Simulation summary

r²SCAN+rVV10 gives P-4m2 InGaAs2(100) [zincblende (110)] on P-4m2 AlGaAs2(100) [zincblende (110)] a work of separation of 1.77 J/m², a shortest distance across of 2.43 Å and an interface dipole of 0.12 eV. r2SCAN meta-GGA gives the Si0.8Ti0.2O2/MoSe2 monolayer heterojunction (remark: a learned potential made the glass; this method failed its lab check) an insulator density of 2.360 g/cm³ and an insulator's optical permittivity of 2.444. HSE06 hybrid DFT predicts that N-doped CoSi2/Si(001) interface, 7-fold model (N on Si site) (1.69×10¹⁴ cm⁻²) (remark: another sort of site lies lower; the contact is strongly strained; a lone dopant may differ; an idealized interface; the same calculation in r2SCAN failed its lab check) has a segregation energy (from the interior of CoSi2) of -2.93 eV. r²SCAN+rVV10 predicts that Pbam Ru5Si3(010) on I-4 ZnGa2S4(100) (remark: this method failed a lab check: work of separation) has a work of separation of 1.35 J/m². r²SCAN+rVV10 gives Co2MnSi(110) on a Co2FeAl(110) substrate a shortest distance across of 2.37 Å and a contact potential of -0.09 eV. r²SCAN+rVV10 gives CoPt(101) on an IrO2(101) substrate a work of separation of 3.10 J/m², a shortest distance across of 1.84 Å and a contact potential of -0.26 eV. r²SCAN+rVV10 predicts that Na2PtO2(001) on a CaO(100) substrate has a work of separation of 0.61 J/m², a shortest distance across of 2.38 Å and an interface dipole of -0.57 eV. r²SCAN+rVV10 predicts that Nb3Se4(10-10) on a LaPd3(110) substrate has a work of separation of 1.78 J/m², a shortest distance across of 2.57 Å and a contact potential of 0.22 eV. r²SCAN+rVV10 predicts that Cu(111) in contact with AlF3(10−10) has a spacing of 2.52 Å. r²SCAN+rVV10 gives cubic LaAlO3(110) on a Te(10-10) substrate a work of separation of 0.37 J/m², a shortest distance across of 2.75 Å and an interface dipole of 0.13 eV. r²SCAN+rVV10 with HSE06 band edges predicts that Ba2TiO4(10-1)/NdN(100) (remark: 4f levels left out) has a valence offset (film less substrate) of -2.85 eV and a conduction offset (film less substrate) of 2.42 eV. r²SCAN+rVV10 predicts that HfIr3(100) on an Ag2ZnSnS4(001) substrate (remark: this method failed a lab check: work of separation) has a work of separation of 2.60 J/m². r2SCAN meta-GGA predicts that Lu/HfO2 (remark: a learned potential made the glass) has a work function of the parted electrode of 3.123 eV and a unrelaxed work of separation of 4.314 J/m². HSE06 hybrid DFT predicts that As_Si substitutional defect at the interface between Al(001) and Si(001) (1.69×10¹⁴ cm⁻²) (remark: a lone dopant may differ; an idealized interface; the same calculation in r2SCAN failed its lab check) has an electron barrier of 0.73 eV and a hole barrier of 0.42 eV. r²SCAN+rVV10 with HSE06 band edges gives FeCo(110) deposited on SrTiN2(001) (remark: this method failed a lab check: a barrier's change between two metals on one substrate) an electron barrier of 0.48 eV and a hole barrier of 1.43 eV. r²SCAN+rVV10 gives PtAl(100) on a SrY2O4(001) substrate a shortest distance across of 1.81 Å and an interface dipole of 1.64 eV.